DFT results

Q: What does r2SCAN on r2SCAN+rVV10 geometries give for a surface O atom (bonded to Hf, and to Hf of the adsorbate; 0.6 Å above the adsorbate-free surface's top heavy atom) beside the adsorbed product of the step Hf(NMe2)3* → Hf(NMe2)2* + NMe2* (earlier: Hf(NMe2)4 dissociates at its bond to NMe2) on HfO2(-111) (monoclinic, clean surface) (coverage 0.76 × 10¹⁴ cm⁻²) (remark: the product may have lower forms)?
A: The Bader charge on O in the ground state is -1.24 e and the final-state partial charge on O from Bader analysis, including the charge of the core hole is -0.75 e.

Task: estimate the r2SCAN result for a complex of substitutional yttrium on the aluminum site and substitutional fluorine on the oxygen site in α-alumina (charge state -1).
Answer: Bader charge on a single O atom at 3.4 Å from the defect centre -1.64 e